LAK on r2SCAN geometries predicts that a metal with a share of the trapped electrons at interstitial H (charge -1; with two electrons trapped on metals) in a-In-Ga-O (cation ratio In:Ga = 2:1) (remark: such values missed their lab check; a learned potential made the glass; most sites may ionize in a larger cell; some sites aren't minima in HSE06; most sites include a lasting rearrangement of the glass; most sites are probably less stable than at charge +1) has an average absolute value of e²qQ/h (C_Q) for ⁷¹Ga at 10 such sites occupied by gallium of 18.4 MHz, a ⁷¹Ga QCC magnitude (C_Q), min. of 10 sites where the metal is Ga of 6.5 MHz, a maximum absolute ⁷¹Ga quadrupolar coupling constant C_Q among 10 sites where that atom is Ga of 32.6 MHz and a standard deviation (1σ) of the magnitude of the ⁷¹Ga quadrupolar coupling constant C_Q over 10 sites where that atom is Ga of 8.8 MHz. r2SCAN meta-GGA gives the nearest metal to an H on metal at interstitial H (charge -1) in amorphous InGaZnO₄ with a low mass density of 5.53 g cm⁻³ (remark: such values missed their lab check; a learned potential made the glass; most sites include a lasting rearrangement of the glass; most sites probably have a lower form) an average absolute value of e²qQ/h (C_Q) for ⁷¹Ga at 8 such sites occupied by gallium of 22.6 MHz, a ⁷¹Ga QCC magnitude (C_Q), min. of 8 sites where the metal is Ga of 7.6 MHz, a maximum absolute ⁷¹Ga quadrupolar coupling constant C_Q among 8 sites where that atom is Ga of 34.0 MHz, a standard deviation (1σ) of the magnitude of the ⁷¹Ga quadrupolar coupling constant C_Q over 8 sites where that atom is Ga of 9.5 MHz and a mean absolute ⁷¹Ga quadrupolar coupling constant C_Q for the 4 GaO_3H_1 sites of 30.2 MHz.